When the Hf_{W} defect in Ta₂W₂CN₃ (Cmm2, No. 35) (1-in-8 replacement) is calculated with DFT (LDA), the cell length a is 5.661 Å, the lattice parameter b is 5.808 Å, the cell length c is 5.020 Å, the avg. dopant–NN distance (6 neighbors) is 2.226 Å and the relative variation of the volume per atom is 0.832 %. We ran DFT-PBEsol on the Cl_{S} defect in Mg₃ZnS₂Te₂ (Cmm2, No. 35) (1-in-8 replacement) and found that its cell length a is 8.629 Å, its lattice parameter b is 8.522 Å, its cell length c is 5.840 Å, its avg. dopant–NN distance (4 neighbors) is 2.827 Å and its relative variation of the volume per atom is 1.701 %. When CuCNSe (R3m, No. 160) is calculated with DFT-PBEsol, the cell length a is 3.990 Å and the cell length c is 16.73 Å. We ran DFT-PBE on a 2D sheet of Bi₂Sb₂SeS₃Te₂ and found that its cell length a is 4.146 Å, its lattice parameter b is 7.181 Å and its distance between the outermost atomic planes is 7.177 Å. When the Cd_{Au} defect in CsRb₃Au₄ (P4/mmm, No. 123) (with 25% cadmium) is calculated with DFT (LDA), the cell length a is 5.963 Å, the cell length c is 7.455 Å, the avg. dopant–NN distance (14 neighbors) is 3.784 Å and the relative variation of the volume per atom is 7.726 %. When the Nb_{Hf} defect in HfMoCO (P3m1, No. 156) (with 25% niobium) is calculated with DFT (LDA), the cell length a is 2.933 Å, the cell length c is 5.815 Å, the avg. dopant–NN distance (6 neighbors) is 2.267 Å and the relative variation of the volume per atom is -1.017 %. When the Zr_{Sc} defect (site 2 of 2) in Sc₂Au₂SnGe (P4̄m2, No. 115) (1-in-8 replacement) is calculated with DFT (r2SCAN), the cell length a is 4.494 Å, the cell length c is 6.364 Å, the avg. dopant–NN distance (4 neighbors) is 2.726 Å and the relative variation of the volume per atom is 0.270 %. When the Hf_{La} defect (site 1 of 2) in α-La₃Al₁₁ (with 16.7% hafnium) is calculated with DFT (r2SCAN), the cell length a is 4.452 Å, the lattice parameter b is 9.875 Å, the cell length c is 12.91 Å, the avg. dopant–NN distance (16 neighbors) is 3.341 Å and the relative variation of the volume per atom is -3.109 %.